According to DD-RSH-CAM, Ga at the Ge position (Ga_Ge) in ordered GeSe0.5S0.5 (space group P21/m) (Wyckoff position 2e at (0.36, 0.25, 0.88)) has a (+1/0) CTL above the VBM of 0.50 eV, a (+1/0) CTL below the CBM of 1.00 eV, a (0/-1) CTL above the VBM of 0.52 eV and a (0/-1) CTL below the CBM of 0.98 eV. At the HSE06 hybrid DFT level, a pair made of Ga at the Hf position and La at the Zr position (Ga_Hf–La_Zr) in ordered Hf0.5Zr0.5O2 (space group Pc) (alloy with ordered site occupancy) (remark: some electrons of Ga_Hf–La_Zr(-4) may be the host's own; the host may rearrange around Ga_Hf–La_Zr(-4)) shows a total magnetisation (charge state -4) of 0 Bohr magnetons.